First-principles data

According to r²SCAN+rVV10, the band of the Si-O stretch of OH bonded to Al and Si (one mode per cell) at the reacting site before the step Al-O-H* + Hf(NMe2)4 → Al-O-Hf(NMe2)3* + HNMe2 (earlier: AlMe3 monomer binds at O-H and loses Me as CH4, then H2O replaces the grafted group's Me with OH, releasing CH4 (twice)) on hydroxylated (101) face of α-cristobalite SiO2 with 4.9 OH nm⁻² present as single silanols (1.6 nm² supercell) (remark: not checked against measurements; less sure, as it couples to atoms that were held) has an infrared intensity per cell for polarization perpendicular to the surface of 12 km/mol.
At the rev-vdW-DF2 level, the band of the wag of SiH2 bonded to N and O (mixed with the scissor of SiH2 bonded to N and O; one mode per cell) at the reacting site before the step O-H* + O-SiH2(NEt2)* → (O)2SiH2* + HNEt2 (earlier: SiH2(NEt2)2 binds at O-H and loses NEt2 as HNEt2) on InGaZnO4 (amorphous, surface OH: 6.9 nm⁻²) (1.2 nm² supercell) (remark: not checked against measurements; one small patch, and a learned potential made the glass) shows an infrared intensity per cell for polarization perpendicular to the surface of 0.3 km/mol.
According to r²SCAN+rVV10, the band of the bend of OH bonded to three Y (the lower in wavenumber of 2 such; 2 modes per cell) at the reacting site before the step O-H* + MoO2Cl2 → O-MoO2Cl* + HCl on hydroxylated bixbyite-type Y2O3(111) (3.1 bridging OH nm⁻²) (1.9 nm² supercell) (remark: not checked against measurements) has an infrared intensity per cell for polarization perpendicular to the surface of 2.2 km/mol.
At the r²SCAN+rVV10 level, the band of the O-H stretch of hydrogen-bonded OH bonded to two Al (the lower in wavenumber of 2 such; one mode per cell) at the reacting site before the step O-H* + O-HfCl3* → (O)2HfCl2* + HCl (earlier: HfCl4 binds at O-H and loses Cl as HCl) on hydroxylated α-Al2O3(0001) surface with 15.3 bridging OH groups per nm² (1.4 nm² supercell) (remark: not checked against measurements) shows an infrared intensity per cell for polarization perpendicular to the surface of 7.8 km/mol.